Computed values

With DFT-PBEsol, we obtain for VTa<sub>2</sub>N<sub>3</sub> [P-6, hexagonal] (+1.6% [1-100] uniaxial strain) (remark: doubtful) a density of states within about 0.2 eV of the Fermi energy of 0.191 states/eV per atom. Calculations on SnHfLaNaO<sub>6</sub> [I-4, tetragonal] (uniaxial [110] strain of +1.6%, laterally clamped) with DFT-PBEsol yield an average electron effective mass of 0.57 m_e. With DFT-PBE, we obtain for a sheet of W2Se3Te (+0.75% uniaxial strain in its plane, at right angles to a shortest lattice vector) (remark: doubtful: the k-points may have missed a band edge, or a crossing of bands) an average electron effective mass of 0.39 m_e. Calculations on Al<sub>3</sub>Ga<sub>3</sub>P<sub>5</sub>As [Pmm2, orthorhombic] (+0.5% [100] uniaxial strain) with DFT-PBE yield a directional harmonic mean hole mass ⟨1/m<sub>h</sub>*⟩⁻¹ of 0.270 m_e, a strain energy of 0.191 meV atom⁻¹ and a uniaxial stress σ (positive in tension) of 0.624 GPa. Calculations on Ni<sub>2</sub>PtCoSi<sub>4</sub> [Pm, monoclinic] (+2.4% biaxial (001) strain at constant perpendicular cell length) with GFN1-xTB (tight binding) (remark: doubtful: it relaxed to a cell whose proportions differ from the given one's by over 8%) yield a strain energy of 14.02 meV atom⁻¹ and a ⟨σ<sub>∥</sub>⟩ (tension positive) of 6.223 GPa. Calculations on Pb<sub>2</sub>SeTe [P3m1, trigonal] with DFT (LDA) yield an E<sub>form</sub> of -0.24 eV per atom. Calculations on W<sub>3</sub>Co [Fm-3m, cubic] with EAM (force field) yield a cell volume per atom of 15.2 Å^3/atom. Calculations on AlSc<sub>4</sub>N<sub>5</sub> [R-3m, rhombohedral] with MACE-MPA-0 (machine-learned potential) yield an elastic stiffness constant C<sub>44</sub> of 141.2 GPa, a VRH Poisson's ratio of 0.209, a longitudinal wave speed c<sub>L</sub> in a polycrystal of 9.855 km/s, a polycrystalline shear wave velocity of 5.977 km/s and a θ<sub>D</sub> from the mean sound velocity of 887.0 K. With PET-OMat-S (machine-learned potential), we obtain for hexagonal-diamond Ge [P6<sub>3</sub>/mmc, hexagonal] (+1.6% [11-20] uniaxial strain) a strain energy of 1.741 meV atom⁻¹ and a uniaxial stress σ (positive in tension) of 1.488 GPa. Calculations on HfZrO4 [P-4m2] (+1.2% biaxial strain in the (001) plane) with HSE06@PBE yield a calculated E<sub>g</sub> (direct) of 6.169 eV. With DFT-PBE, we obtain for GaIn<sub>2</sub>As<sub>2</sub>Sb [P3m1, trigonal] a density of states within about 0.2 eV of the Fermi energy of 0.084 states/eV per atom. Calculations on PbTiSr<sub>2</sub>O<sub>6</sub> [Fm-3m, cubic] with MACE-MPA-0+D3(BJ) (machine-learned potential) yield a longitudinal wave speed c<sub>L</sub> in a polycrystal of 6.114 km/s, a polycrystalline shear wave velocity of 3.361 km/s and a θ<sub>D</sub> from the mean sound velocity of 467.1 K. In the lab, SnCs2Cl6 (vacancy-ordered double perovskite, Fm-3m) at ambient pressure shows a band gap of 3.9 eV. With SCAN, we obtain for vacancy-ordered double perovskite SnCs<sub>2</sub>Cl<sub>6</sub> [Fm-3m, cubic] (under 1 GPa pressure) a calculated E<sub>g</sub> (direct) of 3.042 eV. With SevenNet-l3i5 (machine-learned potential), we obtain for SrBaGe<sub>2</sub>S<sub>6</sub> [P-6m2, hexagonal] an E<sub>form</sub> of -0.91 eV per atom. Calculations on SnMgO<sub>2</sub> [Pmn2<sub>1</sub>, orthorhombic] with DFT-PBEsol yield a mass density of 4.975 g/cm^3, a mean nearest-neighbour distance of 2.039 angstrom, an a-axis lattice constant of 3.339 angstrom, a b lattice parameter of 6.442 angstrom, a lattice parameter c of 5.430 angstrom and an average distance from the Sn site to its 4 nearest neighbors of 2.337 angstrom. Measurements on GaN (2H, P63mc) find a static permittivity of 9.9 (300 K). Calculations on B1 GaN with DFT-PBE yield a static dielectric constant κ of 77.7.